At the MACE-MPA-0 (machine-learned potential) level, InAlAsSb (space group Pmm2) shows a volume of 29.4 A^3/atom. At the rVV10 level, Pt₂ReS₈Sn (space group Cm, No. 8) shows an E_f of -0.40 eV/atom. According to MACE-MPA-0 (machine-learned potential), a two-dimensional structure of ordered Hf₀.₅Zr₀.₅S₂ (+2.4% uniaxial strain along the shortest lattice vector) has a lowest Γ-point phonon frequency excluding acoustic modes (imaginary reported as negative) of 49.55 cm^-1. According to LDA, Co₄Ir₂TaW (space group Amm2, No. 38) has a DOS within ~0.2 eV of E_F of 0.799 states/eV per atom and a largest on-site spin moment of 0.000 μ_B.